{"compound": "GaAlP2", "space_group": "P3m1", "system": "neutral Al vacancy (site 1 of 3), 36-atom cell, from the pure elements", "method": "PBE", "remark": "doubtful: it includes the strain energy of another functional's geometry", "defect formation energy [eV]": 4.7}
{"compound": "Cd2HfZrO6", "space_group": "R3, no. 146", "system": "neutral Cd vacancy (site 1 of 2), pure-element reservoirs, 30-atom supercell", "method": "PBE", "defect formation energy [eV]": 4.4}
{"compound": "beta-GaN", "system": "neutral N vacancy, supercell of 32 atoms, under gallium-rich conditions", "method": "PBEsol", "remark": "doubtful", "defect formation energy [eV]": 2.7}
{"compound": "LaScNb2O8", "space_group": "I-4, no. 82", "system": "neutral Nb vacancy (site 1 of 2), pure-element reservoirs, 24-atom supercell", "method": "MACE-MPA-0+D3(BJ) (machine-learned potential)", "defect formation energy [eV]": 12.0}
{"compound": "ordered Si0.5Ge0.375Sn0.125", "space_group": "P3m1, no. 156", "system": "neutral Ge antisite on the Si site (next to 4 Ge), pure-element reservoirs, 32-atom supercell", "method": "optB86b-vdW", "remark": "doubtful: it includes the strain energy of another functional's geometry", "defect formation energy [eV]": 0.0}
{"compound": "MoReS3Se", "space_group": "P3m1", "system": "neutral S-on-Se antisite, 24-atom cell, from the pure elements", "method": "SevenNet-l3i5 (machine-learned potential)", "remark": "doubtful: it includes the strain energy of another functional's geometry", "defect formation energy [eV]": -1.3}
{"compound": "ordered Hf0.125Ti0.875Si", "space_group": "Pm, no. 6", "system": "neutral Si vacancy (site 1 of 8), pure-element reservoirs, 32-atom supercell", "method": "r2SCAN", "defect formation energy [eV]": 2.8}
{"compound": "ZrMoSi", "space_group": "Fmmm, no. 69", "system": "neutral Mo vacancy, pure-element reservoirs, 24-atom supercell", "method": "PET-OMAD-S (machine-learned potential)", "defect formation energy [eV]": 3.2}
{"compound": "Zr2TiSnS8", "space_group": "C2/m", "system": "neutral S vacancy (next to 1 Sn and 2 Zr), 24-atom cell, from the pure elements", "method": "LDA", "remark": "doubtful: it includes the strain energy of another functional's geometry", "defect formation energy [eV]": 1.6}
{"compound": "ordered Ge0.5Si2.5N4", "space_group": "I-4, no. 82", "system": "neutral Ge antisite on the Si site (site 1 of 2), pure-element reservoirs, 28-atom supercell", "method": "PBEsol", "defect formation energy [eV]": 2.4}
{"compound": "ordered Cd0.5Zn0.5Te", "space_group": "P3m1, no. 156", "system": "neutral Zn vacancy, pure-element reservoirs, 36-atom supercell", "method": "PET-MAD-S 1.6+D3(BJ) (machine-learned potential)", "defect formation energy [eV]": 2.3}
{"compound": "tetragonal Pt2Si", "system": "neutral Pt antisite on the Si site, supercell of 24 atoms, under silicon-rich conditions", "method": "PBE", "defect formation energy [eV]": 4.6}
{"compound": "GeSc2Se2Te2", "space_group": "R3m, no. 160", "system": "neutral Se antisite on the Ge site, pure-element reservoirs, 28-atom supercell", "method": "PET-MAD-S 1.6 (machine-learned potential)", "remark": "doubtful: it includes the strain energy of another functional's geometry", "defect formation energy [eV]": 0.8}
{"compound": "TaW2MoSe8", "space_group": "Pmm2, no. 25", "system": "neutral Se vacancy (site 3 of 4), pure-element reservoirs, 24-atom supercell", "method": "PET-OMat-S (machine-learned potential)", "remark": "doubtful: it includes the strain energy of another functional's geometry", "defect formation energy [eV]": 2.6}
{"compound": "NiAl4", "space_group": "R-3m, no. 166", "system": "neutral Ni vacancy, supercell of 35 atoms, under aluminum-rich conditions", "method": "PBE", "defect formation energy [eV]": 0.4}
{"compound": "Na2LiF3", "space_group": "P-3m1, no. 164", "system": "neutral Na vacancy, pure-element reservoirs, 24-atom supercell", "method": "PBE", "defect formation energy [eV]": 5.9}
{"compound": "InGaAl2Sb4", "space_group": "P3m1, no. 156", "system": "neutral In antisite on the Ga site, pure-element reservoirs, 32-atom supercell", "method": "PBE", "defect formation energy [eV]": 0.1}
{"compound": "L21 Ni2MnIn", "system": "neutral Mn antisite on the Ni site, pure-element reservoirs, 32-atom supercell", "method": "r2SCAN", "remark": "doubtful: it includes the strain energy of another functional's geometry", "defect formation energy [eV]": 0.6}
{"compound": "Cs3BrI2", "space_group": "Cmmm, no. 65", "system": "neutral I vacancy, pure-element reservoirs, 24-atom supercell", "method": "PBEsol", "defect formation energy [eV]": 3.8}
{"compound": "Hf5C3N2", "space_group": "R-3m, no. 166", "system": "neutral Hf vacancy (next to 6 N), pure-element reservoirs, 30-atom supercell", "method": "PET-OMAD-S (machine-learned potential)", "defect formation energy [eV]": 3.5}
{"compound": "IrPt", "space_group": "R-3m, no. 166", "system": "neutral Ir vacancy, supercell of 32 atoms, under platinum-rich conditions", "method": "optB88-vdW", "remark": "doubtful: it includes the strain energy of another functional's geometry", "defect formation energy [eV]": 1.1}
{"compound": "A15 Nb3Ge", "space_group": "Pm-3n, no. 223", "system": "neutral Nb vacancy, supercell of 32 atoms, under germanium-rich conditions", "method": "PBE", "defect formation energy [eV]": 1.4}
{"compound": "AlN", "space_group": "F-43m", "system": "neutral N vacancy, 54-atom cell, Al-rich", "method": "MACE-MPA-0 (machine-learned potential)", "defect formation energy [eV]": 2.4}
{"compound": "ordered Mg0.2Zn0.8O", "space_group": "Imm2, no. 44", "system": "neutral Zn vacancy (site 2 of 2), pure-element reservoirs, 30-atom supercell", "method": "PET-OMat-S (machine-learned potential)", "defect formation energy [eV]": 5.4}
{"compound": "ordered WS0.5Se1.5", "space_group": "P-6m2, no. 187", "system": "neutral Se antisite on the S site, pure-element reservoirs, 36-atom supercell", "method": "LDA", "remark": "doubtful: it includes the strain energy of another functional's geometry", "defect formation energy [eV]": 0.7}
{"compound": "CaNi2P2", "space_group": "I4/mmm, no. 139", "system": "neutral Ni vacancy, pure-element reservoirs, 25-atom supercell", "method": "PBEsol", "defect formation energy [eV]": 1.2}
{"compound": "NbSnSe4", "space_group": "P-3m1", "system": "neutral Se vacancy (next to 3 Sn), 24-atom cell, from the pure elements", "method": "PBE+D3(BJ)", "defect formation energy [eV]": 1.3}
{"compound": "HfZr2S6", "system": "neutral Zr vacancy in a sheet, pure-element reservoirs, 27-atom supercell", "method": "PBEsol", "defect formation energy [eV]": 7.1}
{"compound": "antiperovskite Na3OCl", "system": "neutral Na vacancy, pure-element reservoirs, 35-atom supercell", "method": "MACE-MPA-0+D3(BJ) (machine-learned potential)", "defect formation energy [eV]": 1.3}
{"compound": "WMoS3Se", "space_group": "P3m1", "system": "neutral S vacancy (site 2 of 6), 36-atom cell, from the pure elements", "method": "optB88-vdW", "remark": "doubtful: it includes the strain energy of another functional's geometry", "defect formation energy [eV]": 3.1}
{"compound": "GaAl2PAs2", "space_group": "P3m1", "system": "neutral As vacancy (next to 3 Al and 1 Ga), under +1.5% of biaxial strain in the (0001) plane (on the ordered crystal's own axes), 24-atom cell, from the pure elements", "method": "MACE-MPA-0+D3(BJ) (machine-learned potential)", "defect formation energy [eV]": 3.4}
{"compound": "monteponite (CdO)", "system": "neutral O vacancy, supercell of 32 atoms, under cadmium-rich conditions", "method": "PBE", "remark": "doubtful", "defect formation energy [eV]": 0.5}